Formula & System & Method & Remark & Shortest interatomic distance from Ni [Å] \\
\hline
an extra Ni atom in amorphous Al2SiO5 & charge 0, mean over cells' lowest sites & r2SCAN & this method missed its lab check; a learned potential made the glass & 1.85 \\